the gas-phase dissociation 4-MeOC6H4NH2 → C7H7O (SMILES COc1cc[c]cc1) + NH2, parent molecule: 4-methoxyaniline by PBE0-D3(BJ)//ωB97X-D3(BJ) (remark: not checked against measurements) => energy required to break the bond at T = 0 K 4.39 eV
the gas-phase dissociation n-Si4H10 → SiH3SiH2SiH2SiH2 + H, parent molecule: tetrasilane by CCSD(T)//ωB97X-D3(BJ) (remark: not checked against measurements) => energy required to break the bond at T = 0 K 3.76 eV
the gas-phase dissociation Ag(N2) → Ag + N2 by B2GP-PLYP-D3(BJ)//ωB97X-D3(BJ) (remark: not checked against measurements) => energy required to break the bond at T = 0 K 0.02 eV
gas-phase dissociation Ta(NtBu)F2 → TaF2 + NtBu by B2GP-PLYP-D3(BJ)//ωB97X-D3(BJ) (remark: not checked against measurements; a ground state's spin is unsure) => energy required to break the bond at T = 0 K 6.25 eV
gas-phase dissociation EtCOOH → CH3CH2CO2 + H, parent molecule: propionic acid by CCSD(T)//ωB97X-D3(BJ) (remark: not checked against measurements) => energy required to break the bond at T = 0 K 4.69 eV
gas-phase dissociation Me-amd → CH3NCNCH3 + CH3, parent molecule: the neutral radical of the N,N'-dimethylacetamidinato ligand by CCSD(T)//ωB97X-D3(BJ) (remark: not checked against measurements) => energy required to break the bond at T = 0 K 1.11 eV
gas-phase dissociation MeCp → C5H4 (SMILES [C]1C=CC=C1) + CH3, parent molecule: methylcyclopentadienyl radical by ωB97M-V//ωB97X-D3(BJ) (remark: not checked against measurements) => energy required to break the bond at T = 0 K 4.54 eV
splitting of a free CF3CHFCF3 molecule into neutral CF3CHCF3 and F fragments, parent molecule: 1,1,1,2,3,3,3-heptafluoropropane by r2SCAN-D4//ωB97X-D3(BJ) (remark: not checked against measurements) => energy required to break the bond at T = 0 K 4.46 eV
gas-phase dissociation GeCl4(NMe3) → GeCl3(NMe3) + Cl by ωB97M-V//ωB97X-D3(BJ) (remark: not checked against measurements) => energy required to break the bond at T = 0 K 3.26 eV
gas-phase dissociation AlMe(OSiMe3) → AlMe + OSiMe3 by B2GP-PLYP-D3(BJ)//ωB97X-D3(BJ) (remark: not checked against measurements) => energy required to break the bond at T = 0 K 4.34 eV
splitting of a free WHF2 molecule into neutral WF2 and H fragments by ωB97M-V//ωB97X-D3(BJ) (remark: not checked against measurements; a ground state's spin is unsure) => energy required to break the bond at T = 0 K 2.41 eV
gas-phase dissociation Si(OH)2(OMe)2 → Si(OH)(OMe)2 + OH by B2GP-PLYP-D3(BJ)//ωB97X-D3(BJ) (remark: not checked against measurements) => energy required to break the bond at T = 0 K 5.83 eV
gas-phase dissociation MoOCl(OMe) → MoO(OMe) + Cl by B2GP-PLYP-D3(BJ)//ωB97X-D3(BJ) (remark: not checked against measurements) => energy required to break the bond at T = 0 K 4.35 eV
splitting of a free RuH2(PF3)2 molecule into neutral RuH(PF3)2 and H fragments by B2GP-PLYP-D3(BJ)//ωB97X-D3(BJ) (remark: not checked against measurements) => energy required to break the bond at T = 0 K 2.88 eV
splitting of a free WHCl5 molecule into neutral WCl5 and H fragments by ωB97M-V//ωB97X-D3(BJ) (remark: not checked against measurements) => energy required to break the bond at T = 0 K 1.24 eV
the gas-phase dissociation SiFCl2I → SiFCl2 + I by r2SCAN-D4//ωB97X-D3(BJ) (remark: not checked against measurements) => energy required to break the bond at T = 0 K 3.08 eV
gas-phase dissociation Ta(NtBu)(NEt2) → Ta(NtBu) + NEt2 by r2SCAN-D4//ωB97X-D3(BJ) (remark: not checked against measurements) => energy required to break the bond at T = 0 K 3.75 eV
gas-phase dissociation Ge(tBu)Cl3 → Ge(tBu)Cl2 + Cl by ωB97M-V//ωB97X-D3(BJ) (remark: not checked against measurements) => energy required to break the bond at T = 0 K 4.01 eV
gas-phase dissociation SiMe(NH2)2 → SiMe(NH2) + NH2 by PBE0-D3(BJ)//ωB97X-D3(BJ) (remark: not checked against measurements) => energy required to break the bond at T = 0 K 2.88 eV
the gas-phase dissociation WF(OH) → WF + OH by PBE0-D3(BJ)//ωB97X-D3(BJ) (remark: not checked against measurements; a ground state's spin is unsure) => energy required to break the bond at T = 0 K 5.05 eV
gas-phase dissociation BMe(NMe2) → B(NMe2) + CH3 by B2GP-PLYP-D3(BJ)//ωB97X-D3(BJ) (remark: not checked against measurements) => energy required to break the bond at T = 0 K 2.91 eV
gas-phase dissociation SnCl3(dmae) → SnCl3 + dmae, dmae: 2-dimethylaminoethoxo by B2GP-PLYP-D3(BJ)//ωB97X-D3(BJ) (remark: not checked against measurements) => energy required to break the bond at T = 0 K 3.89 eV
the gas-phase dissociation Mo(allyl)2 → Mo(allyl) + allyl by PBE0-D3(BJ)//ωB97X-D3(BJ) (remark: not checked against measurements; a ground state's spin is unsure) => energy required to break the bond at T = 0 K 3.12 eV
the gas-phase dissociation YCl3(C2H4) → YCl3 + C2H4 by CCSD(T)//ωB97X-D3(BJ) (remark: not checked against measurements) => energy required to break the bond at T = 0 K 0.81 eV
bond scission in a free FeF(CO) molecule to form FeF and CO by ωB97M-V//ωB97X-D3(BJ) (remark: not checked against measurements; a ground state's spin is unsure) => energy required to break the bond at T = 0 K 1.22 eV
gas-phase dissociation Sb(vinyl)Cl2 → SbCl2 + C2H3 by r2SCAN-D4//ωB97X-D3(BJ) (remark: not checked against measurements) => energy required to break the bond at T = 0 K 2.59 eV
gas-phase dissociation GeH2(iBu) → GeH2 + iBu by B2GP-PLYP-D3(BJ)//ωB97X-D3(BJ) (remark: not checked against measurements) => energy required to break the bond at T = 0 K 2.10 eV
the gas-phase dissociation BMe2(NH2) → BMe(NH2) + CH3 by r2SCAN-D4//ωB97X-D3(BJ) (remark: not checked against measurements) => energy required to break the bond at T = 0 K 4.07 eV
the gas-phase dissociation Hf(CH2Ph)Cl3 → Hf(CH2Ph)Cl2 + Cl by PBE0-D3(BJ)//ωB97X-D3(BJ) (remark: not checked against measurements) => energy required to break the bond at T = 0 K 5.00 eV
gas-phase dissociation In(Me-amd) → In + Me-amd, Me-amd: N,N'-dimethylacetamidinato by CCSD(T)//ωB97X-D3(BJ) (remark: not checked against measurements) => energy required to break the bond at T = 0 K 3.30 eV
splitting of a free RuO2Cl2 molecule into neutral RuO2Cl and Cl fragments by PBE0-D3(BJ)//ωB97X-D3(BJ) (remark: not checked against measurements) => energy required to break the bond at T = 0 K 2.36 eV
the gas-phase dissociation ZrBr2 → ZrBr + Br by PBE0-D3(BJ)//ωB97X-D3(BJ) (remark: not checked against measurements; a ground state's spin is unsure) => energy required to break the bond at T = 0 K 4.62 eV